Calculated properties

According to r2SCAN, the Ba-Ni compound BaNi (Cmcm, orthorhombic) has an enthalpy of formation of 0.08 eV per atom.

At the r2SCAN+rVV10 level, Ca1 Cl5 Ge1 Tl1 (C2/c, monoclinic) shows an enthalpy of formation of -1.66 eV per atom.

At the r2SCAN level, the Y-Sc-Ni compound YSc2Ni3 (P4/mmm, tetragonal) shows an enthalpy of formation of -0.40 eV per atom.

At the r2SCAN+rVV10 level, YAgTeSe (P21) shows an enthalpy of formation of -1.25 eV per atom.

According to r2SCAN, TaFeRuPt (Pmmm) has an enthalpy of formation of -0.42 eV per atom.

According to r2SCAN, yttrium ruthenium gallium germanide (Y2RuGa4Ge2) (I4/mmm, tetragonal) has an enthalpy of formation of -0.63 eV per atom.

According to r2SCAN+U, Ba2LaFeO6 (Fm-3m) has an enthalpy of formation of -2.64 eV per atom.

At the r2SCAN level, barium lanthanum copper oxide (BaLa4Cu5O12) (P4/m, tetragonal) shows an enthalpy of formation of -2.31 eV per atom.

According to r2SCAN, the Zr-Rh compound ZrRh5 (Cmmm, orthorhombic) has an enthalpy of formation of -0.46 eV per atom.

According to r2SCAN+rVV10, LaPI (C2/m) has an enthalpy of formation of -1.55 eV per atom.

According to r2SCAN, SrRhAl5 (P4/mmm) has an enthalpy of formation of -0.39 eV per atom.

According to r2SCAN, titanium nickel boride (TiNiB4) (P6/mmm, hexagonal) has an enthalpy of formation of -0.53 eV per atom.

At the r2SCAN level, La2Co4Ge3Sb (P4mm) shows an enthalpy of formation of -0.52 eV per atom.

According to r2SCAN, hafnium tantalum carbide (HfTaC2) (R-3m, rhombohedral) has an enthalpy of formation of -0.93 eV per atom.

At the r2SCAN+rVV10 level, KAg2NbBr8 (P-1) shows an enthalpy of formation of -0.93 eV per atom.

According to r2SCAN, the Ir-Au-Sn compound Ir2AuSn4 (R-3m, rhombohedral) has an enthalpy of formation of -0.25 eV per atom.